With DFT-HSE06, we obtain for AgHf2O3(BO3) (P21/c) a formation energy from the elements of -2.78 eV per atom.
With DFT-r2SCAN, we obtain for FeBeSi (Fdd2) a bulk modulus B of 218 GPa.